First-principles data

We ran rev-vdW-DF2 on CH3I adsorbed on Ni/Si-terminated NiSi(010) (axes b < a < c) and found that its d(I_ads–Ni_surf), shortest is 2.64 Å, its intramolecular C–H bond length of the adsorbed species is 1.09 Å and its intramolecular C–I bond length of the adsorbed species is 2.19 Å.